| compound | symmetry | case | method | remark | calculated energy band gap [eV] | expt. |
|---|---|---|---|---|---|---|
| TaP2 (tantalum diphosphide) | #191 | - | DFT-PBEsol | - | 0.00 | - |
| CAl4F6O | R3m | - | mBEEF | - | 2.83 | - |
| Zn2SnSe4 | I-42m | - | DFT-HSE06 | - | 1.85 | - |
| MoPd3Ni | C2/c | - | optPBE-vdW | - | 0.00 | - |
| Co2Zn2GaSn | #38 | - | DFT-r2SCAN | - | 0.00 | - |
| Mg2BeCd3Te6 | #156 | (0001) plane strained biaxially by -1.5%, remaining dimensions unchanged | r2SCANh | - | 2.18 | - |
| AuCu3-type NpPd3 | - | - | DFT-HSE06 | - | 0.00 | - |
| Pb3Mg2Se2Te3 | #160 | - | DFT-HSE06 | - | 1.02 | - |
| HfRh | #51 | - | DFT-HSE06 | - | 0.00 | HfRh (phase not stated): band gap = 0 eV (a metal, no gap) |
| KPdF6 | #166 | -1.2% uniaxial strain parallel to [1-100] | DFT-r2SCAN | - | 0.00 | - |
| In6AlAs6Sb | #160 | - | DFT-HSE06 | - | 0.00 | - |
| YbNi2As2 | I4/mmm | - | MS-B86bl | 4f levels left out | 0.00 | - |
| S (sulphur) | #139 | pressure: 3 GPa | HISS | - | 0.00 | S (orthorhombic, Fddd) at ambient pressure: band gap = 2.6 eV |
| Y2CN2O2 | #164 | - | DFT-r2SCAN | - | 4.38 | - |
| BaSrLi2S2F2 | #99 | - | DFT-PBEsol | - | 3.45 | - |
| C12H4Cl4S4 | #14 | - | DD-RSH-CAM | - | 4.46 | - |
| ScGa5B2N8 | #156 | keeping the ScAl5B2N8 lattice | r2SCANh | - | 3.24 | - |
| Cr2Al | P-3m1 | spins parallel | DFT-r2SCAN | - | 0.00 | - |
| In2S3 | R-3c | -0.75% uniaxial strain along [0001] | DFT-HSE06 | - | 1.51 | unstrained In2S3 (β, I41/amd): band gap = 2.0 eV |
| Rb2CdGeSe4 | #82 | - | evGW0@r2SCAN | - | 3.20 | - |
| TlYbSe2 | P63/mmc | - | DFT-HSE06 | 4f levels left out | 1.50 | - |
| Ta2W2Co | #139 | - | DFT-HSE06 | not the ground state | 0.00 | - |
| Mg2HgZnS4 | #121 | [100], [001] shear strain component = +0.75% | DFT-HSE06 | - | 2.81 | - |
| Ag2Al | #59 | -0.5% isotropic strain within the (001) plane | DFT (LDA) | - | 0.00 | - |
| L10 CoPt | P4/mmm | +4.5% biaxial strain in the (001) plane | rSCAN | - | 0.00 | unstrained CoPt (phase not stated): band gap = 0 eV (metallic, no gap) |
| Co4PtNi4 | #139 | - | rMS-RPBEl | - | 0.00 | - |
| AsS2 | #12 | -1% uniaxial strain parallel to [010] | DSH | - | 1.62 | - |
| Sr4PdAu3 | #25 | +1.5% uniaxial strain parallel to [001] | DFT-HSE06 | - | 0.00 | - |
| LaAuO3 | #40 | - | DFT-PBEsol | - | 1.85 | - |
| corundum-type Mg4Ta2O9 | - | - | B3LYP | - | 6.27 | - |
| BaAuSeF | #129 | keeping the BaAgSeF lattice | DFT-HSE06 | - | 1.41 | - |
| Ag2MgSiO4 | #82 | pressure: 6 GPa | SCAN | - | 1.11 | - |